{"formula": "Li4NiPdGe2", "sg": "P-4m2", "xc": "HSE", "calculated energy band gap [eV]": 0.00}
{"formula": "double half-Heusler Ti2FeNiSb2", "sg": "I-42d", "xc": "HSE", "calculated energy band gap [eV]": 1.05}
{"formula": "Na4MnCr3Se8", "sg": "R-3m", "xc": "r²SCAN", "calculated energy band gap [eV]": 0.00}
{"formula": "BaSnAs2", "sg": "I4/mcm", "xc": "HSE", "calculated energy band gap [eV]": 0.28}
{"formula": "Fr2Rb3AtO6", "sg": "C2/m", "xc": "HSE", "calculated energy band gap [eV]": 2.46}
{"formula": "Pt3As2", "sg": "Ibam", "xc": "HSE", "calculated energy band gap [eV]": 0.00}
{"formula": "Ca6ZrSe8", "sg": "Fm-3m", "xc": "HSE", "calculated energy band gap [eV]": 2.50}
{"formula": "C11H8ClN5O7", "sg": "P-1", "xc": "HSE", "calculated energy band gap [eV]": 2.47}